Within LAK on r2SCAN geometries, an O atom (bonded to 1 In, 1 Ga and 1 Zn; 3.09 Å from the defect) at interstitial H (charge +1; as a hydroxyl; nearest metals In at 2.4 Å, In at 2.7 Å, Zn at 2.8 Å, Ga at 2.8 Å and In at 2.9 Å) in InGaZnO$_{4}$ in the amorphous state (remark: such values missed their lab check; a learned potential made the glass) is found to have a quadrupole coupling C_Q of ¹⁷O of 4.78 MHz.